Simulation summary

GGA-PBE run on GaF3 (space group R-3c) finished: calculated electronic band gap = 4.69 eV; vs measured: band gap = 9.6 eV (rhombohedral)
GGA-PBEsol run on ordered W0.5Mo0.5O3 (space group Pmm2) finished: crystal density = 5.597 g cm⁻³, nearest-neighbor distance averaged over all atoms = 1.820 Å